| Compound | Symmetry | Method | Remark | Enthalpy of mixing ΔH_mix from the Pm end members Ta2NbVO10 and Sb2NbVO10 [meV per atom] |
|---|---|---|---|---|
| TaSbNbVO10 | Pm | PBE | doubtful: the cell and its end members may not have kept one structure | 0.979 |